Computed values

HSE06 hybrid DFT run on ordered Hf0.5Zr0.5O2 in No. 7, magnesium–silicon complex (Mg_Hf–Si_Hf), polar orthorhombic phase, Hf and Zr in alternate (001) planes, charge -1, spin 1/2, about C1 symmetry, nucleus: O with 1 Hf at 2.04 Å, 1 Zr at 2.15 Å and 1 O at 2.34 Å, with the most spin (remark: this charge is never the stable one) finished: ¹⁷O hyperfine coupling (Axx + Ayy + Azz)/3 = -44.5 MHz, anisotropic ¹⁷O hyperfine coupling constant b (A∥ = a + 2b) = -116 MHz, eQV_zz/h at the ¹⁷O nucleus = -12.5 MHz, asymmetry parameter of the electric-field-gradient (EFG) tensor = 0.29, integrated spin magnetization in the atom's Voronoi volume = 0.749 electrons, atomic s spin population ρs (PAW sphere) = 0.011 electrons
r²SCAN on HSE06 geometries run on monoclinic hafnia, substitutional osmium impurity at the hafnium site, charge +2, spin 1, about C1 symmetry, nucleus: O with 1 Os at 2.09 Å, 3 Hf at 2.22 to 2.30 Å and 2 O at 2.38 to 2.39 Å, 2.09 Å from the atom with the most spin (remark: in a test radical the isotropic part was over 25% off the all-electron value) finished: ¹⁷O hyperfine coupling (Axx + Ayy + Azz)/3 = -0.41 MHz, anisotropic ¹⁷O hyperfine coupling constant b (A∥ = a + 2b) = 2.59 MHz
PBEsol on HSE06 geometries run on monoclinic zirconium dioxide, substitutional vanadium impurity at the zirconium site, charge +2, spin 1/2, about C1 symmetry, nucleus: O with 1 V at 1.85 Å and 3 Zr at 2.32 to 2.89 Å, 2.42 Å from the atom with the most spin (remark: a lower, rearranged state exists) finished: ¹⁷O hyperfine coupling (Axx + Ayy + Azz)/3 = -15.5 MHz, anisotropic ¹⁷O hyperfine coupling constant b (A∥ = a + 2b) = -20.2 MHz, eQV_zz/h at the ¹⁷O nucleus = 2.06 MHz, integrated spin magnetization in the atom's Voronoi volume = 0.134 electrons
HSE06 hybrid DFT run on α-aluminum oxide, carbon–copper complex (C_O–Cu_i), charge +1, spin 1, about C1 symmetry, nucleus: O with 4 Al at 1.84 to 2.03 Å, 2.58 Å from the atom with the most spin finished: ¹⁷O hyperfine coupling (Axx + Ayy + Azz)/3 = -16.2 MHz, anisotropic ¹⁷O hyperfine coupling constant b (A∥ = a + 2b) = -4.36 MHz, eQV_zz/h at the ¹⁷O nucleus = 2.44 MHz, asymmetry parameter of the electric-field-gradient (EFG) tensor = 0.42, integrated spin magnetization in the atom's Voronoi volume = 0.051 electrons, atomic s spin population ρs (PAW sphere) = 0.004 electrons
DD-PBE0 on HSE06 geometries run on beta-gallium(III) oxide, magnesium–magnesium complex (Mg_Ga–Mg_Ga), charge 0, spin 1, on the Ga site with 4 O at a mean 1.84 Å and the Ga site with 6 O at a mean 2.00 Å, about C1 symmetry, nucleus: O with 3 Ga at 1.86 to 2.00 Å, 2.48 Å from the atom with the most spin finished: ¹⁷O hyperfine coupling (Axx + Ayy + Azz)/3 = -18.3 MHz, anisotropic ¹⁷O hyperfine coupling constant b (A∥ = a + 2b) = -12.6 MHz, eQV_zz/h at the ¹⁷O nucleus = 3.08 MHz, integrated spin magnetization in the atom's Voronoi volume = 0.143 electrons